Calculated properties

- Fe12Pd3Pt [Im-3m, no. 229], neutral Pt on the Pd site, 32-atom cell: optB86b-vdW density of electronic states g(E) within roughly 0.4 eV on either side of the Fermi level 1.258 states/eV per atom, DOS spin polarization near EF -33.58 %, total magnetization of the cell 65.55 μB, max. atomic spin moment ms 2.619 μB
- InAl3AsSb3 [Cm], (010) surface, 10.8 Å film: optPBE-vdW electron affinity χ 4.33 eV
- Mg3ZnO4 [C2/m], neutral Zn interstitial, 32-atom cell: mBJ calculated max. energy gap near EF 3.141 eV, calculated HOMO-LUMO gap 1.566 eV
- InTiF5 [Imm2], (010) surface, 8.9 Å film: r²SCAN (remark: doubtful: it includes the strain energy of another functional's geometry) surface energy γ 0.02 J/m^2
- C6Nb3Si2W [P3m1, no. 156]: SOGGA density of electronic states g(E) within roughly 0.4 eV on either side of the Fermi level 0.449 states/eV per atom
- CHf6N [P-31c, no. 163], Pb-for-Hf substitution, 1 in 24: HSE03 density of electronic states g(E) within roughly 0.4 eV on either side of the Fermi level 0.514 states/eV per atom
- CuAu-type CuInS2, Hf-for-In substitution, 1 in 8: PBEsol calculated max. energy gap near EF 0.230 eV, calculated HOMO-LUMO gap 0.000 eV [expt.: undoped CuInS2 (I-42d): band gap 1.53 eV (bulk)]
- Pt2SiSr [P3_212, no. 153], La-for-Sr substitution, 1 in 9: mBEEF density of electronic states g(E) within roughly 0.4 eV on either side of the Fermi level 0.372 states/eV per atom